Calculated properties

Calculations on the (100) surface of Fe3Si [Pm-3n] with r²SCAN yield a work function Φ of 3.88 eV.
Calculations on the (211) surface of Nb7Bi [Pm-3] with r²SCAN yield a work function Φ of 3.78 eV.